Simulation summary

At the DFT (PBE) level, a freestanding sheet of Nb2SnPtS8 (niobium tin platinum sulfide) (remark: doubtful: the cell and its end members may not have kept one structure) shows an energy of mixing from NbSnS4 and NbPtS4 as such sheets of 9.233 meV/atom.